HSE06 hybrid DFT predicts that Ni2AgSb in Fm-3m has a lowest q = 0 optical phonon frequency ν_opt (minus sign if imaginary) of 143.4 cm-1.
SOGGA predicts that N2SnSr in I-42d, #122 (constrained to the CaSnN2 lattice) has a lowest q = 0 optical phonon frequency ν_opt (minus sign if imaginary) of 132.1 cm-1.